Calculated properties

With harmonic transition-state theory on r2SCAN+rVV10//rev-vdW-DF2, we obtain for the reaction SiIN(C(CH3)(NCH3))(CH3)* → SiN(C(CH3)(NCH3))(CH3)* + I* on Sc/Si-terminated ScSi(010) (axes c < a < b) (remark: the same calculation in rev-vdW-DF2 missed its lab check on barriers) a 200 °C forward rate constant, log10(k/s⁻¹) of 12.0, a 300 °C forward rate constant, log10(k/s⁻¹) of 12.1, a 400 °C forward rate constant, log10(k/s⁻¹) of 12.2 and a log10 of the backward rate constant in site⁻¹ s⁻¹ at 300 °C and unit coverages of -0.8.

With rev-vdW-DF2, we obtain for the decomposition of SiH4* to SiH3* + H* over silicon-terminated NiSi2(111) with preadsorbed chlorine (7.8 atoms/nm²) (in-plane cell area 1.15 nm²) (remark: not checked against measurements; the surface itself rearranges; the layer rearranges into a higher form than its reference, and a lower one may exist) a reaction energy E_rxn, non-interacting separate adsorbates of 1.01 eV.

With transition-state theory on PBEsol with r2SCAN+rVV10's prefactor, we obtain for a single Co adatom on the Ta(110) surface alloy with 25 at.% Au in the outermost layer (remark: not checked against measurements; the added element's arrangement is assumed) a hopping rate per path in the easiest direction at 25 °C of 7e-05 s⁻¹, a hopping rate per path in the easiest direction at 100 °C of 0.16 s⁻¹, a hopping rate per path in the easiest direction at 250 °C of 1100 s⁻¹ and a hopping rate per path in the easiest direction at 400 °C of 150000 s⁻¹.

Calculations on B on the Mg site neighboring B on the Mg site in MgO (charge +2, Ci symmetry, local vibrational mode: the 5th highest of 8, mostly of atoms other than the defect's B and B) with DFT-r2SCAN (remark: its lab check passed, but had no case like this) yield a harmonic vibrational frequency of 868 cm^-1 and a harmonic frequency with both ¹¹B atoms of the defect replaced by ¹⁰B of 870 cm^-1.

With HSE06 ΔSCF on r2SCAN geometries, we obtain for an O atom (neighbours Ga at 1.83 Å (which has 5 O), Ga at 1.84 Å (4 O), Zn at 2.11 Å (5 O)) in amorphous ternary oxide containing gallium and zinc in a mole ratio of 5 to 1 (quenched structure 3, no defects) (remark: not checked against measurements; a learned potential made the glass) an O 1s binding energy relative to the average for oxygen in the defect-free film of -0.08 eV.

Calculations on O interstitial near the m-HfO2(001)/a-SiO2 interface (5.5 Å from interface 1 in a-SiO2, bonded to 1 O for q = +2 and to 2 Si for q = -2) with DFT-HSE06 (remark: one site in one model; a metastable level; the defect moves or rebonds away from this site; its depth differs with its charge; this method missed its lab check) yield a thermodynamic transition level ε(+1/0) referenced to the valence band maximum of monoclinic HfO2 of 1.68 eV, a (+1/0) charge transition level below the CBM of monoclinic HfO2 of 4.00 eV, a thermodynamic charge-state transition energy (+1/0) measured from the valence band top of amorphous SiO2 of 2.23 eV and an EC − Et (+1/0, a-SiO2) of 5.25 eV.

With LAK on r2SCAN geometries, we obtain for an O atom (bonded to 1 In and 2 Zn; 2.44 Å from the defect) at interstitial H (charge +1; as a hydroxyl; nearest metals In at 2.6 Å, In at 2.6 Å, Zn at 2.7 Å, Zn at 2.7 Å and In at 3.0 Å) in a-In–Ga–Zn–O with cation ratio In:Ga:Zn = 5:1:6 (remark: such values missed their lab check; a learned potential made the glass) an electric quadrupole coupling constant C_Q of the O-17 nucleus of -2.29 MHz.

With RPBE at r2SCAN's lattice, we obtain for Al on the Y site neighboring Ge on the Y site in cubic Y2O3 (space group Ia-3) (C1-symmetric defect with net charge -1) a mean Al–O distance (defect Al to 3 O neighbours) of 1.840 Å.

With DFT-HSE06, we obtain for F on the O site neighboring Ga on the Al site in theta-Al2O3 (charge 0, spin 1/2, on the Al site with 4 O at a mean 1.77 Å and the O site with 3 Al at a mean 1.83 Å, about Cs symmetry, nucleus: O with 3 Al at 1.77 to 1.88 Å, 3.46 Å from the atom with the most spin, mean of 2 alike) (remark: this charge is never the stable one) a Fermi contact hyperfine coupling a_iso of ¹⁷O of -10.5 MHz, an anisotropic part b of the ¹⁷O hyperfine interaction (A∥ = a_iso + 2b) of -0.89 MHz, a ¹⁷O CQ of 3.34 MHz, an EFG asymmetry parameter η of 0.22, a Voronoi spin population of the atom of 0.009 electrons and an integrated s spin density inside the atomic PAW sphere of 0.001 electrons.

With optB88-vdW//rev-vdW-DF2, we obtain for the reaction Rh(CH2CHCH2)(CO)2* → Rh(CH2CHCH2)(CO)* + CO* on Si-terminated MnP-type RhSi(011) (axes b < a < c) precovered with 20.2 Rh per nm² (in-plane cell area 1.58 nm²) (remark: the same calculation in rev-vdW-DF2 missed its lab check on clean surfaces' barriers; an adsorbed state may be short-lived; it may split as it lands; the surface itself rearranges) an activation barrier relative to the adsorbed reactant of 0.12 eV.

With RPBE//rev-vdW-DF2, we obtain for Rh(PF3)_ad on the RhAl(110) facet terminated by both Al and Rh in the presence of 11.9 preadsorbed aluminum atoms per nm² (in-plane cell area 1.01 nm²) (remark: the same calculation in rev-vdW-DF2 missed its lab check on clean surfaces) an E_form using solid Rh and HF, PH3 and H2 gases as references of -3.66 eV and an E_ads − E_ads(clean surface), positive if weaker of -2.14 eV.

With HSE06 on r2SCAN+rVV10 geometries, we obtain for La/H co-doped ZrO2 (antipolar o-phase, Pbca, 6.25% La on cation sites, 3.12% H on anion sites) (unstressed, disorder represented by a single Zr30La2O62H2 quasirandom cell) (remark: not checked against measurements) a calculated Eg (counting any defect levels) of 5.23 eV.